Simulation summary

formula & symmetry & theory & optical reflectivity R at 450 nm [%] & optical reflectivity R at 550 nm [%] & optical reflectivity R at 633 nm [%] & optical reflectivity R at 650 nm [%] \\
\hline
Au5La2Zn5 & #47 & DFT (r2SCAN) & 50 & 66 & 67 & 67 \\
Ga3La3NiSn2 & #189 & DFT (r2SCAN) & 56 & 50 & 57 & 56 \\
NbWMo & C2/m & DFT (r2SCAN) & 60 & 57 & 59 & 60 \\
C2STi4Zn & #187 & DFT (r2SCAN) & 43 & 46 & 47 & 47 \\
CSiV3 & #62 & DFT (r2SCAN) & 50 & 54 & 56 & 56 \\
Al3Ge4La2 & #64 & DFT (r2SCAN) & 62 & 60 & 61 & 61 \\
Ir5MgTi4 & #123 & DFT (r2SCAN) & 53 & 52 & 55 & 56 \\
IrNiRu & #44 & DFT (r2SCAN) & 75 & 76 & 77 & 77 \\
ScRh3B & Pm-3m & DFT (r2SCAN) & 64 & 56 & 54 & 55 \\
PPd8Sb2 & #12 & DFT (r2SCAN) & 45 & 50 & 54 & 54 \\
LaSc2Se4 & #63 & DFT (r2SCAN) & 30 & 22 & 19 & 18 \\
Ba2ZrO3 & Immm & DFT (r2SCAN) & 23 & 24 & 22 & 22 \\
IrTa3Zr2 & #194 & DFT (r2SCAN) & 52 & 60 & 62 & 63 \\
CrGaIrMn & #216 & DFT (r2SCAN) & 42 & 50 & 53 & 52 \\
Bi2CaIn & #123 & r2SCAN+rVV10 & 67 & 72 & 76 & 77 \\
NSc4Si2 & #139 & DFT (r2SCAN) & 39 & 46 & 49 & 49 \\